Calculated properties

We ran r²SCAN on the (001) surface of Ca3Pr5Zn4 [P4/mmm] and found that its surface energy is 0.51 J/m².
We ran r²SCAN on the (30-31) face of KNi2In9 [P6/mmm, No. 191] (NSP calculation) and found that its surface energy is 0.59 J/m².
When the (103) face of GaAl3As4 [I-42m, No. 121] is calculated with r²SCAN, the surface energy is 1.05 J/m².
We ran r²SCAN on the (110) face of YMgScS4 [Imma, No. 74] and found that its surface energy is 0.61 J/m².
We ran r2SCAN+rVV10 on the (230) surface of Li3PSe4 [Pmn21] and found that its surface energy is 0.33 J/m².
We ran PBEsol on the (102) face of Ti7Ta3C8 [Pm, No. 6] and found that its surface energy is 2.31 J/m².
When the (010) face of Mg2SbN3 [Imm2, No. 44] is calculated with r²SCAN, the surface energy is 1.61 J/m².
We ran r²SCAN on the (110) face of Cu3Ga3Al4 [Im-3m, No. 229] and found that its surface energy is 0.76 J/m².
We ran r²SCAN on the (10-12) face of TaNbN2 [P63/mmc, No. 194] and found that its surface energy is 2.95 J/m².
We ran r2SCAN+rVV10 on the (201) face of BeCN2 [Cc, No. 9] (remark: perhaps lowered by a distortion) and found that its surface energy is 1.91 J/m².
When the (021) surface of Na2InAlSn4 [Cc] is calculated with r2SCAN+rVV10 (remark: may be polar), the surface energy is 0.71 J/m².
We ran r²SCAN on the (11-2) face of Ca2LaTaO6 [P-1, No. 2] and found that its surface energy is 1.16 J/m².
We ran r²SCAN on the (010) surface of GeSiB2As4O13 [P21] (remark: may be polar) and found that its surface energy is 0.69 J/m².
We ran r²SCAN on the (111) face of Pd5GaAs [P4/mmm, No. 123] and found that its surface energy is 1.45 J/m².
We ran r²SCAN on the (0001) face of Pd3CuZn5 [P-31m, No. 162] and found that its surface energy is 1.30 J/m².
When the (301) surface of rutile CrO2 [P42/mnm] is calculated with r²SCAN, the surface energy is 1.09 J/m².
When the (012) face of SnGeSeS [Pmc21, No. 26] is calculated with r2SCAN+rVV10, the surface energy is 0.36 J/m².
We ran r2SCAN+rVV10 on the (22-1) face of Te3Se3 [Cm, No. 8] (remark: perhaps lowered by a distortion) and found that its surface energy is 0.10 J/m².
When the (20-25) face of ilmenite FeTiO3 [R-3, No. 148] is calculated with r²SCAN, the surface energy is 1.02 J/m².
When the (112) face of LaTiO2N [Ima2, No. 46] is calculated with r²SCAN (remark: may be polar), the surface energy is 1.54 J/m².
We ran r²SCAN on the (221) face of Co3Ni [Pm-3m, No. 221] and found that its surface energy is 2.58 J/m².
We ran r²SCAN on the (01-1) face of Ag6Ge6Sb5AsSe18 [P1, No. 1] and found that its surface energy is 0.28 J/m².
We ran r²SCAN on the (10-11) surface of CsCd2InTe4 [P3121] and found that its surface energy is 0.24 J/m².
When the (0001) face of Sr2Pb [P63/mmc, No. 194] is calculated with r²SCAN, the surface energy is 0.54 J/m².